PBEsol on HSE06 geometries predicts that a defect pair of zirconium at the aluminum position and sulfur at the nitrogen position in aluminium nitride (charge -1, spin 1/2, about C1 symmetry, nucleus: Al with 4 N at 1.86 to 1.96 Å, 2.68 Å from the atom with the most spin) (remark: the ground state is unsure; the isotropic part lacks core polarization) has an isotropic ²⁷Al HFCC of 0.74 MHz and an axial part b of the aluminum-27 hyperfine interaction (A∥ = A_iso + 2b) of 2.63 MHz.

harmonic transition-state theory on r²SCAN+rVV10//rev-vdW-DF2 gives Si2Cl6* → SiCl2SiCl3* + Cl* on Co-precovered, Si-terminated CoSi2(111) (5.4 Co/nm²) (1.12 nm² cell) (remark: the same calculation in rev-vdW-DF2 missed its lab check on clean surfaces' barriers; may include the slab's own magnetism; the saddle is mainly another motion than the bond's breaking; may be too fast, as any rise to the separated fragments isn't counted) a decadic logarithm of the forward rate coefficient in s⁻¹ at 200 °C of 11.5, a decadic logarithm of the forward rate coefficient in s⁻¹ at 300 °C of 11.6, a decadic logarithm of the forward rate coefficient in s⁻¹ at 400 °C of 11.7 and a log10 of the reaction probability per gas-surface collision at 300 °C of 0.0.